monoclinic Ca2ZrSnS6 in P21/c (+1.6% (001) biaxial strain, out-of-plane dimension fixed) was studied in r2SCAN meta-GGA, where its avg. NN distance rNN equals 2.625 angstrom, its d_min(Zr–first shell) equals 2.565 angstrom and its maximum first-shell Zr–neighbour separation r_max equals 2.598 angstrom. Within r2SCAN meta-GGA, orthorhombic In3AlP2Sb2 in Amm2 (uniaxially strained by +2% along [100], zero transverse strain) is found to have an avg. NN distance rNN of 2.588 angstrom, a d_min(P–first shell) of 2.448 angstrom and a maximum first-shell P–neighbour separation r_max of 2.632 angstrom.